Calculations on Cd6Zn(SH)S6Cl (Cm) with r²SCAN+rVV10 yield a bulk modulus K of 46 GPa.

Experiment gives NaNbO3 (Pbcm) a bulk modulus of 157.5 GPa (298 K). Calculations on NaNbO3 (R3c) with r2SCAN yield a bulk modulus K of 119 GPa.

With r2SCAN, we obtain for Re5RuN2 (Pmc21) a bulk modulus K of 408 GPa.

With r2SCAN, we obtain for Re4RuC3 (P-6m2) a bulk modulus K of 402 GPa.

With r2SCAN, we obtain for Cu2SO4 (Fddd) a bulk modulus K of 60 GPa.

With r2SCAN, we obtain for Y2Zr7N10 (P6_3/mmc) a bulk modulus K of 210 GPa.

With r2SCAN, we obtain for Hf12C8As5 (P-6m2) a bulk modulus K of 190 GPa.

With r²SCAN+U+rVV10, we obtain for Fe2Mo3O12 (P-1) a bulk modulus K of 44 GPa.